First-principles data

compound	symmetry	functional	result
La8FeAg2	C2/m	r²SCAN	states at the Fermi level per eV per atom of its element (La 5d) 0.91; states at the Fermi level per eV per atom of its element (La 4f) 0.11; states at the Fermi level per eV per atom of its element (Fe 3d) 0.60; states at the Fermi level per eV per atom of its element (Ag 4d) 0.051
W6Co6C	Fd-3m	r²SCAN	states at the Fermi level per eV per atom of its element (W 5d) 0.60; states at the Fermi level per eV per atom of its element (Co 3d) 0.86; states at the Fermi level per eV per atom of its element (C 2p) 0.065
Sr2InGa3	Cm	r²SCAN	states at the Fermi level per eV per atom of its element (Sr 4d) 0.14; states at the Fermi level per eV per atom of its element (In 5s) 0.024; states at the Fermi level per eV per atom of its element (In 5p) 0.14; states at the Fermi level per eV per atom of its element (Ga 4s) 0.039; states at the Fermi level per eV per atom of its element (Ga 4p) 0.15
Sc3Mg3In2	Pm	r²SCAN	states at the Fermi level per eV per atom of its element (Sc 3d) 1.13; states at the Fermi level per eV per atom of its element (In 5s) 0.014; states at the Fermi level per eV per atom of its element (In 5p) 0.27
As₂CaRh₂	P4/nmm, no. 129	r²SCAN	states at the Fermi level per eV per atom of its element (Ca 3d) 0.29; states at the Fermi level per eV per atom of its element (Rh 4d) 0.66; states at the Fermi level per eV per atom of its element (As 4s) 0.062; states at the Fermi level per eV per atom of its element (As 4p) 0.36
C₃Nb₂Sn₃Ta₄	C2/c, no. 15	r²SCAN	states at the Fermi level per eV per atom of its element (Ta 5d) 0.51; states at the Fermi level per eV per atom of its element (Nb 4d) 0.59; states at the Fermi level per eV per atom of its element (Sn 5s) 0.041; states at the Fermi level per eV per atom of its element (Sn 5p) 0.19; states at the Fermi level per eV per atom of its element (C 2p) 0.090
Ga₄InIr₅	P4/mmm, no. 123	r²SCAN	states at the Fermi level per eV per atom of its element (Ir 5d) 0.39; states at the Fermi level per eV per atom of its element (In 5s) 0.022; states at the Fermi level per eV per atom of its element (In 5p) 0.12; states at the Fermi level per eV per atom of its element (Ga 4s) 0.034; states at the Fermi level per eV per atom of its element (Ga 4p) 0.086
Sc3AgN	P4/mbm	r²SCAN	states at the Fermi level per eV per atom of its element (Sc 3d) 0.95; states at the Fermi level per eV per atom of its element (Ag 4d) 0.065; states at the Fermi level per eV per atom of its element (N 2p) 0.017
Ba₂F₈La	I4/mmm, no. 139	r²SCAN	states at the Fermi level per eV per atom of its element (Ba 5d) 0.018; states at the Fermi level per eV per atom of its element (La 5d) 0.029; states at the Fermi level per eV per atom of its element (La 4f) 0.011; states at the Fermi level per eV per atom of its element (F 2p) 0.66
MgNi₄Zn₃	P4/mmm, no. 123	r²SCAN	states at the Fermi level per eV per atom of its element (Ni 3d) 0.28; states at the Fermi level per eV per atom of its element (Zn 3d) 0.010
Ru₃VY₂	P6₃/mmc, no. 194	r²SCAN	states at the Fermi level per eV per atom of its element (Y 4d) 0.25; states at the Fermi level per eV per atom of its element (V 3d) 0.53; states at the Fermi level per eV per atom of its element (Ru 4d) 0.83
Ag₅Mg₆Pt	Cmmm, no. 65	r²SCAN	states at the Fermi level per eV per atom of its element (Pt 5d) 0.18; states at the Fermi level per eV per atom of its element (Ag 4d) 0.029